Crystal & Symmetry & Functional & Reflectance (450 nm) [%] & Reflectance (550 nm) [%] & Reflectance (633 nm) [%] & Reflectance (650 nm) [%] \\
\hline
Ba₂Ge₂Bi & P4/mbm & r2SCAN+rVV10 & 45 & 52 & 52 & 52 \\
Nb₄MoGe₃ & I4/mcm & r²SCAN & 53 & 55 & 57 & 58 \\
Y₂IrAu & P4/mmm & r²SCAN & 34 & 38 & 48 & 52 \\
CaYRhPt & P4mm & r²SCAN & 45 & 62 & 68 & 69 \\
simple cubic Sb & - & r2SCAN+rVV10 & 93 & 93 & 93 & 93 \\
CoNiIrGa & F-43m & r²SCAN & 44 & 54 & 65 & 66 \\
Sn₄SbSe₃ & I4/mmm & r2SCAN+rVV10 & 68 & 64 & 62 & 62 \\
MgRh₂In₂ & Imma & r²SCAN & 41 & 43 & 54 & 55 \\
Hf4Rh7Sn6 & Im-3m & r²SCAN & 50 & 55 & 55 & 54 \\
Ti₅W & P-62m & r²SCAN & 56 & 60 & 63 & 63 \\
SnMo₆Se₈ & R-3 & r²SCAN & 44 & 41 & 43 & 42 \\
YPd₅Si & P4/mmm & r²SCAN & 56 & 57 & 53 & 53 \\
Ba₂Rh₅Sb₄ & Fmmm & r²SCAN & 43 & 46 & 48 & 48 \\
Zr₄PtZn & I422 & r²SCAN & 53 & 57 & 62 & 63 \\
Sc₆Cu₅ & Immm & r²SCAN & 33 & 41 & 50 & 51 \\
Ca₃Au₂Ge₄ & C2/m & r²SCAN & 43 & 42 & 45 & 45 \\
LiPd₃Ga & Cmcm & r²SCAN & 51 & 53 & 62 & 63 \\
SrIr₄Si₃ & P4/mmm & r²SCAN & 49 & 46 & 43 & 42 \\
YZn₄ & I4/mmm & r²SCAN & 42 & 46 & 66 & 69 \\
ErAu₂ & I4/mmm & r²SCAN & 39 & 59 & 55 & 54 \\
BaZn2 & C2/m & r²SCAN & 48 & 52 & 58 & 59 \\
Ca₄AgZn₃ & Pmm2 & r²SCAN & 63 & 70 & 75 & 76 \\
La₃Pt₄Zn₂ & C2/m & r²SCAN & 44 & 43 & 49 & 50 \\
InVF₂ & R-3m & r2SCAN+U+rVV10 & 66 & 67 & 67 & 67 \\
Ca₈PdSn₂ & C2/m & r²SCAN & 46 & 48 & 50 & 50 \\
ScZrCu₂ & P4/mmm & r²SCAN & 34 & 46 & 51 & 52 \\
YAu₆Si₂ & P4/mmm & r²SCAN & 50 & 51 & 58 & 60 \\
Cu₈In₃Sn & P3m1 & r²SCAN & 70 & 72 & 76 & 77 \\
SrRh & Cmcm & r²SCAN & 47 & 46 & 46 & 46 \\
LaTaGe₃ & P6₃/mmc & r²SCAN & 51 & 53 & 53 & 53 \\
Sr2PdGa3Sn4 & P-4m2 & r²SCAN & 58 & 56 & 57 & 57 \\
MgPd₄Sn₂ & R-3m & r²SCAN & 32 & 55 & 72 & 76 \\